Computed values

orthorhombic Rh₃B (rhodium boride) [#63], (001) face by r2SCAN meta-GGA => vacuum work function 4.3 eV
trigonal Ca₇GaRu₁₆O₄₈ (calcium gallium ruthenium oxide) [#162] by r2SCAN meta-GGA (remark: the magnetic order is undecided) => net spin moment 0.0 μB/atom
beta-Cu2V2O7 [C2/c] by r2SCAN meta-GGA => crystallographic density D_x 3.87 g/cm^3, energy relative to the most stable decomposition products -7 meV per atom, cohesive energy E_c 5.25 eV/atom; vs expt.: density = 3.86 g/cm³ (β (ziesite), measured specific gravity, synthetic)
hexagonal Ti₃SnN₂ (titanium tin nitride) [#194], (101̄2) face by r2SCAN meta-GGA => DFT-r2SCAN adsorption energy of atomic oxygen -3.059 eV
orthorhombic CuCdAlTe₃ (copper cadmium aluminum telluride) [#20], (011) face by r2SCAN+rVV10 => VBM depth below vacuum 5.2 eV
rhombohedral Ga₄CdSb₄S [#160] by the study of doping limits (r2SCAN+rVV10, against HSE06's band edges) => n-type Fermi-level limit below E_C -0.033 eV, p-type pinning level E_pin − E_VBM -0.61 eV
orthorhombic ScSbO₄ [#65] by r2SCAN+rVV10 => crystallographic density D_x 5.42 g/cm^3, energy relative to the most stable decomposition products -78 meV per atom, cohesive energy E_c 5.69 eV/atom
tetragonal Ba₁₆Hf₇RuO₃₂ (barium hafnium ruthenium oxide) [#123] by DFT (PBEsol) => shear modulus 60 GPa, Young's modulus 155 GPa
rhombohedral ordered LaBr₀.₂₅Cl₀.₇₅ [#166] by r2SCAN+rVV10 => cell volume per atom 26 Å³ per atom
SrGa2As2 [P2/m], (110) surface by r2SCAN meta-GGA => γ_surf 0.6 J/m^2
Y2FeAl8 [P4/mmm] by r2SCAN meta-GGA => calculated energy gap 0.0 eV
CaNi3 [R-3m] by r2SCAN meta-GGA (remark: the magnetic order is undecided) => site magnetic moment (max.) 0.51 μ_B, μ_0M_s 0.22 T, unsigned degree of spin polarisation at E_F 53 %, E(lowest non-FM order) − E(FM) 3 meV per magnetic atom